DFT results

formula & space group & case & functional & remark & result \\
\hline
MoAg & Pm-3m & - & PBE & - & D(E) averaged from about 0.2 eV below to about 0.2 eV above EF 1.404 states/eV per atom; relative total energy (Cmmm phase taken as zero) 445.3 meV per atom \\
simple cubic Bi & Pm-3m & - & vdW-DF-cx & - & D(E) averaged from about 0.2 eV below to about 0.2 eV above EF 0.531 states/eV per atom; average band velocity magnitude at EF 17.33 10⁵ m/s \\
ordered W0.5Mo0.5N & P-3m1, no. 164 & +1.5% shear, axes [1-100] and [0001] & PBEsol & - & D(E) averaged from about 0.2 eV below to about 0.2 eV above EF 0.431 states/eV per atom; average band velocity magnitude at EF 7.452 10⁵ m/s; strain energy 2.078 meV per atom; shear stress τ 4.500 GPa \\
β1-NiZn & - & -3% axial strain in the [100] direction & LDA & - & D(E) averaged from about 0.2 eV below to about 0.2 eV above EF 0.322 states/eV per atom \\
IrTi & Pm-3m, no. 221 & - & r2SCAN & - & D(E) averaged from about 0.2 eV below to about 0.2 eV above EF 1.683 states/eV per atom \\
Fe & Fm-3m & - & r2SCAN & doubtful & D(E) averaged from about 0.2 eV below to about 0.2 eV above EF 1.593 states/eV per atom; average band velocity magnitude at EF 3.770 10⁵ m/s \\
Ni6InAs & P4/mmm, no. 123 & -1.5% equibiaxial strain in (001) & PBE & doubtful & D(E) averaged from about 0.2 eV below to about 0.2 eV above EF 0.617 states/eV per atom \\
NaCl-type yttrium monoselenide & - & - & PBEsol & - & D(E) averaged from about 0.2 eV below to about 0.2 eV above EF 0.492 states/eV per atom; average band velocity magnitude at EF 8.498 10⁵ m/s \\
CuSn3O4 & P4mm, no. 99 & +1.5% equibiaxial strain in (100) & rev-vdW-DF2 & - & D(E) averaged from about 0.2 eV below to about 0.2 eV above EF 0.218 states/eV per atom; mean in-plane normal stress in the tension-positive convention 0.820 GPa \\
WPt2Se6 & - & sheet & PBE & doubtful: the average over energy may be far from the value at the Fermi level itself, and can even change the other way & D(E) averaged from about 0.2 eV below to about 0.2 eV above EF 0.669 states/eV per atom \\
Cd2AsCl & R-3m & at 4 GPa & PBE+D3(BJ) & - & D(E) averaged from about 0.2 eV below to about 0.2 eV above EF 0.202 states/eV per atom; average band velocity magnitude at EF 6.010 10⁵ m/s \\
Li6CS & P-6m2 & +1.5% biaxial strain in the (0001) plane & AM05 & - & D(E) averaged from about 0.2 eV below to about 0.2 eV above EF 0.106 states/eV per atom; strain energy 1.867 meV per atom; mean in-plane normal stress in the tension-positive convention 1.622 GPa \\
Ti & Im-3m & - & r2SCAN & - & D(E) averaged from about 0.2 eV below to about 0.2 eV above EF 2.228 states/eV per atom; average band velocity magnitude at EF 3.023 10⁵ m/s; elastic stiffness constant C11 89.16 GPa; elastic stiffness constant C12 124.2 GPa; elastic stiffness constant C44 43.92 GPa \\
IrCu2Al6 & P2/m, no. 10 & - & LDA & - & D(E) averaged from about 0.2 eV below to about 0.2 eV above EF 0.334 states/eV per atom \\
ordered GaP0.5Sb0.5 & R3m, no. 160 & using the In2PSb cell parameters & revPBE+D3(BJ) & - & D(E) averaged from about 0.2 eV below to about 0.2 eV above EF 0.083 states/eV per atom \\
HfZr2Nb2N5 & R3m, no. 160 & under 4 GPa pressure & r2SCAN+SOC & - & D(E) averaged from about 0.2 eV below to about 0.2 eV above EF 0.335 states/eV per atom \\